First-principles data

Ta-V-Fe compound TaVFe (Imma) by r2SCAN (remark: metallic, and in good metals electrons carry most of the heat) -> B/G 2.18, speed of sound (longitudinal) 5.30 km s⁻¹, shear-wave speed c<sub>s</sub> 2.83 km s⁻¹, average acoustic velocity 3.16 km s⁻¹, Θ<sub>D</sub> 389 K, minimum lattice contribution to the thermal conductivity 1.0 W m⁻¹ K⁻¹